Calculated properties

rev-vdW-DF2 predicts that the dissociation of Ru(TMM)(CO)2* into Ru(CO)2* and TMM* on Ru(0001) (tmm: trimethylenemethane) (remark: this method puts whole depositions too far uphill) has a ΔE of reaction with adsorbates at infinite separation of -0.47 eV.

RPBE//rev-vdW-DF2 predicts that *CH3N(CH2)CH3 → *CH3N(CH2)CH2 + *H over Mo(110) (remark: not checked against measurements) has a ΔE of reaction with adsorbates at infinite separation of -0.33 eV.